{"compound": "Mo2GaCuO8", "space_group": "No. 15", "method": "r2SCAN shifted to the HSE06 gap", "calculated absorption threshold measured from the band-gap energy [eV]": 0.23, "direct absorption edge (α = 10 μm⁻¹) [eV]": 1.53, "α at 589 nm (direct transitions only) [per μm]": 31, "maximum theoretical PV efficiency for a 0.5-micrometer-thick absorber (direct absorption only) [%]": 26.0}
{"compound": "ZnSbI", "space_group": "No. 63", "method": "r2SCAN+rVV10 shifted to the HSE06 gap", "calculated absorption threshold measured from the band-gap energy [eV]": 1.00, "direct absorption edge (α = 10 μm⁻¹) [eV]": 2.65, "α at 589 nm (direct transitions only) [per μm]": 0.69, "maximum theoretical PV efficiency for a 0.5-micrometer-thick absorber (direct absorption only) [%]": 16.2}
{"compound": "CuInW2O8", "space_group": "C2/c", "method": "r2SCAN shifted to the HSE06 gap", "calculated absorption threshold measured from the band-gap energy [eV]": 0.06, "direct absorption edge (α = 10 μm⁻¹) [eV]": 1.82, "α at 589 nm (direct transitions only) [per μm]": 13, "maximum theoretical PV efficiency for a 0.5-micrometer-thick absorber (direct absorption only) [%]": 27.0}
{"compound": "W3MoTe6Se2", "space_group": "P3m1", "method": "r2SCAN+rVV10 shifted to the HSE06 gap", "calculated absorption threshold measured from the band-gap energy [eV]": 0.79, "direct absorption edge (α = 10 μm⁻¹) [eV]": 1.70, "α at 589 nm (direct transitions only) [per μm]": 29, "maximum theoretical PV efficiency for a 0.5-micrometer-thick absorber (direct absorption only) [%]": 10.0}
{"compound": "Ti3SeBr7", "space_group": "No. 143", "method": "r2SCAN+U+rVV10 shifted to the HSE06 gap", "calculated absorption threshold measured from the band-gap energy [eV]": 0.10, "direct absorption edge (α = 10 μm⁻¹) [eV]": 2.52, "α at 589 nm (direct transitions only) [per μm]": 0.00, "maximum theoretical PV efficiency for a 0.5-micrometer-thick absorber (direct absorption only) [%]": 13.7}
{"compound": "Sb3AsTe6", "space_group": "P21/m", "method": "r2SCAN+rVV10 shifted to the HSE06 gap", "calculated absorption threshold measured from the band-gap energy [eV]": 0.19, "direct absorption edge (α = 10 μm⁻¹) [eV]": 1.06, "α at 589 nm (direct transitions only) [per μm]": 63, "maximum theoretical PV efficiency for a 0.5-micrometer-thick absorber (direct absorption only) [%]": 7.3}
{"compound": "Cs2AmF8", "space_group": "I4/mmm", "method": "r2SCAN shifted to the HSE06 gap", "calculated absorption threshold measured from the band-gap energy [eV]": 0.16, "direct absorption edge (α = 10 μm⁻¹) [eV]": 2.83, "α at 589 nm (direct transitions only) [per μm]": 0.00, "maximum theoretical PV efficiency for a 0.5-micrometer-thick absorber (direct absorption only) [%]": 8.1}
{"compound": "α-Cu7PSe6", "method": "r2SCAN shifted to the HSE06 gap", "calculated absorption threshold measured from the band-gap energy [eV]": 0.03, "direct absorption edge (α = 10 μm⁻¹) [eV]": 2.18, "α at 589 nm (direct transitions only) [per μm]": 9.3, "maximum theoretical PV efficiency for a 0.5-micrometer-thick absorber (direct absorption only) [%]": 21.3}
{"compound": "ZrBa2Se2S2", "space_group": "No. 139", "method": "r2SCAN+rVV10 shifted to the HSE06 gap", "calculated absorption threshold measured from the band-gap energy [eV]": 0.94, "direct absorption edge (α = 10 μm⁻¹) [eV]": 2.39, "α at 589 nm (direct transitions only) [per μm]": 1.3, "maximum theoretical PV efficiency for a 0.5-micrometer-thick absorber (direct absorption only) [%]": 15.8}
{"compound": "BiTlSeCl2", "space_group": "No. 63", "method": "r2SCAN+rVV10 shifted to the HSE06 gap", "calculated absorption threshold measured from the band-gap energy [eV]": 0.11, "direct absorption edge (α = 10 μm⁻¹) [eV]": 1.39, "maximum theoretical PV efficiency for a 0.5-micrometer-thick absorber (direct absorption only) [%]": 29.2}
{"compound": "NaSi3As3", "space_group": "No. 55", "method": "r2SCAN shifted to the HSE06 gap", "calculated absorption threshold measured from the band-gap energy [eV]": 0.24, "direct absorption edge (α = 10 μm⁻¹) [eV]": 2.61, "α at 589 nm (direct transitions only) [per μm]": 0.051, "maximum theoretical PV efficiency for a 0.5-micrometer-thick absorber (direct absorption only) [%]": 16.0}
{"compound": "BaSiAs2", "space_group": "No. 15", "method": "r2SCAN+rVV10 shifted to the HSE06 gap", "calculated absorption threshold measured from the band-gap energy [eV]": 0.71, "direct absorption edge (α = 10 μm⁻¹) [eV]": 2.50, "α at 589 nm (direct transitions only) [per μm]": 1.4, "maximum theoretical PV efficiency for a 0.5-micrometer-thick absorber (direct absorption only) [%]": 16.4}
{"compound": "SnI2", "space_group": "No. 12", "method": "r2SCAN+rVV10 shifted to the HSE06 gap", "calculated absorption threshold measured from the band-gap energy [eV]": 0.24, "direct absorption edge (α = 10 μm⁻¹) [eV]": 2.73, "α at 589 nm (direct transitions only) [per μm]": 0.00, "maximum theoretical PV efficiency for a 0.5-micrometer-thick absorber (direct absorption only) [%]": 12.4}
{"compound": "RaTe3", "space_group": "P-421m", "method": "r2SCAN+rVV10 shifted to the HSE06 gap", "calculated absorption threshold measured from the band-gap energy [eV]": 0.19, "direct absorption edge (α = 10 μm⁻¹) [eV]": 2.21, "α at 589 nm (direct transitions only) [per μm]": 6.2, "maximum theoretical PV efficiency for a 0.5-micrometer-thick absorber (direct absorption only) [%]": 24.3}
{"compound": "Bi4Rh4Nb3Li", "space_group": "No. 121", "method": "r2SCAN shifted to the HSE06 gap", "calculated absorption threshold measured from the band-gap energy [eV]": 0.58, "direct absorption edge (α = 10 μm⁻¹) [eV]": 1.94, "α at 589 nm (direct transitions only) [per μm]": 34, "maximum theoretical PV efficiency for a 0.5-micrometer-thick absorber (direct absorption only) [%]": 16.7}
{"compound": "InCdYS4", "space_group": "No. 74", "method": "r2SCAN shifted to the HSE06 gap", "calculated absorption threshold measured from the band-gap energy [eV]": 0.12, "direct absorption edge (α = 10 μm⁻¹) [eV]": 3.59, "α at 589 nm (direct transitions only) [per μm]": 0.00, "maximum theoretical PV efficiency for a 0.5-micrometer-thick absorber (direct absorption only) [%]": 16.5}
{"compound": "CsSbBr6", "space_group": "C2/m", "method": "r2SCAN+rVV10 shifted to the HSE06 gap", "calculated absorption threshold measured from the band-gap energy [eV]": 0.25, "direct absorption edge (α = 10 μm⁻¹) [eV]": 2.35, "α at 589 nm (direct transitions only) [per μm]": 4.5, "maximum theoretical PV efficiency for a 0.5-micrometer-thick absorber (direct absorption only) [%]": 22.5}
{"compound": "MgRb2Po2", "space_group": "No. 72", "method": "r2SCAN+rVV10 shifted to the HSE06 gap", "calculated absorption threshold measured from the band-gap energy [eV]": 0.21, "direct absorption edge (α = 10 μm⁻¹) [eV]": 3.34, "α at 589 nm (direct transitions only) [per μm]": 0.00, "maximum theoretical PV efficiency for a 0.5-micrometer-thick absorber (direct absorption only) [%]": 12.6}
{"compound": "CaBa2Sb2", "space_group": "No. 72", "method": "r2SCAN+rVV10 shifted to the HSE06 gap", "calculated absorption threshold measured from the band-gap energy [eV]": 0.08, "direct absorption edge (α = 10 μm⁻¹) [eV]": 2.21, "α at 589 nm (direct transitions only) [per μm]": 8.0, "maximum theoretical PV efficiency for a 0.5-micrometer-thick absorber (direct absorption only) [%]": 29.7}
{"compound": "SrAgScSe2S", "space_group": "Cmcm", "method": "r2SCAN shifted to the HSE06 gap", "calculated absorption threshold measured from the band-gap energy [eV]": 0.38, "direct absorption edge (α = 10 μm⁻¹) [eV]": 3.09, "α at 589 nm (direct transitions only) [per μm]": 0.00, "maximum theoretical PV efficiency for a 0.5-micrometer-thick absorber (direct absorption only) [%]": 13.2}
{"compound": "Na3Bi2MnS6", "space_group": "C2/m", "method": "r2SCAN shifted to the HSE06 gap", "calculated absorption threshold measured from the band-gap energy [eV]": 0.12, "direct absorption edge (α = 10 μm⁻¹) [eV]": 1.99, "α at 589 nm (direct transitions only) [per μm]": 9.4, "maximum theoretical PV efficiency for a 0.5-micrometer-thick absorber (direct absorption only) [%]": 12.3}
{"compound": "Au2BaBr8", "space_group": "No. 97", "method": "r2SCAN+rVV10 shifted to the HSE06 gap", "calculated absorption threshold measured from the band-gap energy [eV]": 0.26, "direct absorption edge (α = 10 μm⁻¹) [eV]": 2.29, "α at 589 nm (direct transitions only) [per μm]": 5.3, "maximum theoretical PV efficiency for a 0.5-micrometer-thick absorber (direct absorption only) [%]": 20.3}
{"compound": "YVO8Se2", "space_group": "No. 39", "method": "r2SCAN shifted to the HSE06 gap", "calculated absorption threshold measured from the band-gap energy [eV]": 0.49, "direct absorption edge (α = 10 μm⁻¹) [eV]": 3.18, "α at 589 nm (direct transitions only) [per μm]": 0.00, "maximum theoretical PV efficiency for a 0.5-micrometer-thick absorber (direct absorption only) [%]": 4.2}
{"compound": "W2CuNdO8", "space_group": "No. 2", "method": "r2SCAN shifted to the HSE06 gap", "remark": "4f levels left out", "calculated absorption threshold measured from the band-gap energy [eV]": 0.21, "direct absorption edge (α = 10 μm⁻¹) [eV]": 3.19, "α at 589 nm (direct transitions only) [per μm]": 0.00, "maximum theoretical PV efficiency for a 0.5-micrometer-thick absorber (direct absorption only) [%]": 7.0}